Computed values

formula; symmetry; functional; states at the Fermi level per eV per atom of its element (Ba 5d); states at the Fermi level per eV per atom of its element (Ni 3d); states at the Fermi level per eV per atom of its element (Os 5d); states at the Fermi level per eV per atom of its element (O 2p)
Ba4NiOs2O12; #166; r2SCAN+U; 0.055; 0.018; 1.14; 0.21